Calculated properties

clean GaN(11-20), reaction GeH4(g) → GeH3* + H* (dissociative adsorption; GeH3 goes to the Ga atom and H to the N atom) at two bonded surface atoms (bare Ga and bare N), 1.14 nm² cell by HSE06-D3(BJ)//r2SCAN+rVV10 (remark: r2SCAN+rVV10 missed its lab check on barriers) => forward barrier from the adsorbed state 0.75 eV, transition state energy E_TS referenced to the non-interacting reactants 0.12 eV, activation barrier for the reverse reaction 2.01 eV, overall E_a (max. rise from any state to a later state) 0.75 eV
amorphous oxide with a metal composition of In:Ga:Zn = 3:1:1, O atom (neighbours Ga at 1.82 Å (which has 5 O), Zn at 1.93 Å (4 O), In at 2.11 Å (5 O); 2.78 Å from the defect) at an O vacancy (charge +2; the missing O was bonded to 2 In and 1 Zn; nearest metals In at 2.6 Å, In at 2.6 Å, Zn at 2.9 Å, Ga at 3.1 Å and In at 3.5 Å), 1 eV broadening, energies calibrated against the measured ZnO peak by LAK with a full core hole on r2SCAN geometries (remark: not checked against measurements; a learned potential made the glass; includes a lasting rearrangement of the glass) => X-ray absorption cross-section σ at O K-edge peak 1 of 3 0.82 Mb, maximum cross-section σ_max of O K-edge absorption peak 2 of 3 0.89 Mb, O K-edge XAS peak height (absolute cross section, 3rd of 3 peaks) 0.49 Mb